First-principles data

| Crystal | Space group | Method | Result |
|---|---|---|---|
| Ni6Co2LaCaB2 | Cmmm | r2SCAN meta-GGA | density 7.28 g/cm³; energy above competing phases 53 meV/atom; cohesive energy 4.92 eV/atom; states at Fermi level 0.43 per eV per atom |
| ScFeSe3 | Cmme | r2SCAN+rVV10 | density 4.81 g/cm³; cohesive energy 4.52 eV/atom |
| In3HgNaSb4 | P-43m | r2SCAN+rVV10 | density 6.02 g/cm³; energy above competing phases 67 meV/atom; cohesive energy 2.50 eV/atom; states at Fermi level 0.00 per eV per atom |
| Bi3Sn2Cu | P-3 | r2SCAN+rVV10 | density 8.31 g/cm³; energy above competing phases 57 meV/atom; cohesive energy 3.07 eV/atom; states at Fermi level 0.20 per eV per atom |